Computed values

With r²SCAN+rVV10, we obtain for Tl(IO3)(SeO4) in P-1 a rigidity modulus of 12 GPa and a modulus of elasticity of 33 GPa. Calculations on YTcSi2 in Cmcm with r2SCAN meta-GGA yield a net magnetization of 0.0 Bohr magnetons per atom. With r2SCAN meta-GGA, we obtain for Na3O(OH) in Pnma a formation energy per atom of -1.4 eV/atom. Calculations on rock-salt CdS in Fm-3m with r2SCAN meta-GGA yield a formation energy per atom of -0.7 eV/atom. Experimentally, CdS (wurtzite, P63mc) has a formation enthalpy of -157 kJ/mol (298 K). With HSE06 with spin-orbit coupling, we obtain for Cs2Ge2Se5 in P-43m a direct–fundamental bandgap difference ΔEg in HSE06 with SOC of 0.00 eV. With r²SCAN+rVV10, we obtain for LiCdAlTe3 in C222_1 a mean atomic volume of 31 Å³ per atom. With r2SCAN meta-GGA, we obtain for Ta2W2As in P4mm a calculated band gap of 0.0 eV. With RPA, on RPBE's structures, we obtain for the (001) surface of Rh4Pd2Be5 in I4mm (sites: 1) a ΔE_N* (RPA) of -0.84 eV, a ΔE_O* (RPA) of 0.06 eV and a RPA adsorption energy of N relative to that of O of -0.90 eV. Calculations on PaVO5 in Pbcm with r2SCAN meta-GGA yield an energy required to liberate one O2 molecule of 3.88 eV per molecule and a first-stage gravimetric O2 release capacity of 1.5 %. Calculations on the (210) surface of Pa3Ge in I-42m with r2SCAN meta-GGA yield an electron work function of 3.4 eV. With r2SCAN meta-GGA, we obtain for CsAgHfSe2S in P2_1/m a r2SCAN electronic dielectric constant of 6.27. Calculations on NaGaSe2 in I-4m2 with r²SCAN+rVV10 yield a calculated minimum direct energy gap of 1.67 eV. With r2SCAN meta-GGA, we obtain for the (101) surface of La2RhTaO7 in Imma (remark: may be polar) a specific surface energy of 1.1 J/m^2. Calculations on Hf2Os4InSb in P4/mmm with r2SCAN meta-GGA yield a B0 of 239 GPa. With r²SCAN+rVV10, we obtain for the (0001) facet of Al8Cr3Te16 in P-3m1 a specific surface energy of 0.1 J/m^2. Calculations on the (511) surface of Cs2PtI6 in Fm-3m with r2SCAN meta-GGA yield a specific surface energy of 0.1 J/m^2.